Computed values

When the (100) surface of SrAuZn3 [I4mm] (4.3 Å film) is calculated with PBEsol (remark: doubtful), the density of electronic states g(E) within roughly 0.2 eV on either side of the Fermi level is 0.396 states/eV per atom.
We ran HSE06 on Co2Pt2Ni3 [C2/m] and found that its density of electronic states g(E) within roughly 0.2 eV on either side of the Fermi level is 0.329 states/eV per atom, its spin polarization around the Fermi energy is -31.72 % and its largest atomic spin magnetic moment is 2.211 μB.
When the (11-20) surface of RuIr [P-6m2] (4.1 Å film) is calculated with r2SCAN, the density of electronic states g(E) within roughly 0.2 eV on either side of the Fermi level is 1.638 states/eV per atom.
We ran HSE12s+SOC on the (010) surface of LaNi2Al5 [Immm] (17.5 Å film) and found that its density of electronic states g(E) within roughly 0.2 eV on either side of the Fermi level is 0.339 states/eV per atom.
When Ni2 Pt7 [P-31m] is calculated with PBEsol, the density of electronic states g(E) within roughly 0.2 eV on either side of the Fermi level is 1.605 states/eV per atom, the spin polarization around the Fermi energy is -39.41 %, the Voigt–Reuss–Hill shear modulus is 90.87 GPa, the Hill-averaged Young's modulus is 245.1 GPa, the elastic tensor component C11 is 414.2 GPa and the elastic tensor component C12 is 210.0 GPa.
When a (110)-oriented film of Au2 Ga1 Zr1 (film thickness ~9 Å) is calculated with PBEsol, the density of electronic states g(E) within roughly 0.2 eV on either side of the Fermi level is 0.677 states/eV per atom.
When the (100) surface of LaIr2B2C [I4/mmm] (7.7 Å film) is calculated with r2SCAN, the density of electronic states g(E) within roughly 0.2 eV on either side of the Fermi level is 0.401 states/eV per atom.
We ran MS-PBEl on the Al2 Au1 Ti3(010) surface [Cmmm] (17.6 Å thick film) and found that its density of electronic states g(E) within roughly 0.2 eV on either side of the Fermi level is 1.057 states/eV per atom.
When the Cl2 Cu1 F1 K1(100) surface [I4/mcm] (3.5 Å thick film) is calculated with LDA (remark: doubtful), the density of electronic states g(E) within roughly 0.2 eV on either side of the Fermi level is 0.250 states/eV per atom.
We ran r²SCAN+SOC on Ba3 Cu2 Pd2 [C2/m] and found that its density of electronic states g(E) within roughly 0.2 eV on either side of the Fermi level is 0.362 states/eV per atom.
We ran vdW-DF3-opt1 on the Mg1 Pt2 Sn3 Sr2(010) surface [Cm] (8.8 Å thick film) and found that its density of electronic states g(E) within roughly 0.2 eV on either side of the Fermi level is 0.457 states/eV per atom.
When the Ni3 Pd2(10-11) surface [R-3m] (9.0 Å thick film) is calculated with PBEsol, the density of electronic states g(E) within roughly 0.2 eV on either side of the Fermi level is 1.675 states/eV per atom, the spin polarization around the Fermi energy is -63.32 % and the largest atomic spin magnetic moment is 0.808 μB.
When the (0001) surface of TiW3 [R-3m] (3.7 Å film) is calculated with r²SCAN+rVV10+SOC (remark: doubtful), the density of electronic states g(E) within roughly 0.2 eV on either side of the Fermi level is 0.900 states/eV per atom.
When the Nb5 V1 W4(101) surface [P4/mmm] (12.5 Å thick film) is calculated with rev-vdW-DF2, the density of electronic states g(E) within roughly 0.2 eV on either side of the Fermi level is 1.017 states/eV per atom.
We ran r2SCAN on the O1 Sc6 Sn2(111) surface [Fm-3m] (15.3 Å thick film) and found that its density of electronic states g(E) within roughly 0.2 eV on either side of the Fermi level is 1.248 states/eV per atom.
When MnAl4 [I4/m] is calculated with TASK, the density of electronic states g(E) within roughly 0.2 eV on either side of the Fermi level is 0.465 states/eV per atom, the spin polarization around the Fermi energy is -25.27 % and the largest atomic spin magnetic moment is 3.038 μB.